Simulation summary

- Ni9InSn2 (P4/mmm, tetragonal): LDA (remark: doubtful: the smearing may have much effect on the result) total magnetic moment per atom 0.00 μB/atom